PBEsol predicts that HfAuIn (Cmcm) has an average volume per atom of 21.0 Å3/atom.
EAM (force field) gives Co2Ag5Al (P4mm) an average volume per atom of 15.6 Å3/atom.